Calculations on a shorted capacitor of tetragonal (P4mm) PbTiO3 (001) between Pt(001) electrodes (25 cation planes thick, ending in PbO, fcc Pt strained to fit the film, abrupt single-domain model, planes counted from the interface that the polarization points away from) with r²SCAN+rVV10 (remark: not checked against measurements) yield an out-of-plane polar cation-anion offset in cation plane 13 of 0.46 Å, an out-of-plane polar cation-anion offset in cation plane 14 of 0.33 Å, an out-of-plane polar cation-anion offset in cation plane 15 of 0.46 Å, an out-of-plane polar cation-anion offset in cation plane 16 of 0.33 Å, an out-of-plane polar cation-anion offset in cation plane 17 of 0.46 Å and an out-of-plane polar cation-anion offset in cation plane 18 of 0.33 Å.
Calculations on a shorted capacitor of wurtzite AlN (0001) between Ti-ended TiN(111) electrodes (16 cation planes thick, rock-salt TiN strained to fit the film, abrupt single-domain model, planes counted from the interface that the polarization points away from) with r²SCAN+rVV10 (remark: not checked against measurements) yield an out-of-plane polar cation-anion offset in cation plane 13 of 0.59 Å, an out-of-plane polar cation-anion offset in cation plane 14 of 0.59 Å, an out-of-plane polar cation-anion offset in cation plane 15 of 0.59 Å and an out-of-plane polar cation-anion offset in cation plane 16 of 0.63 Å.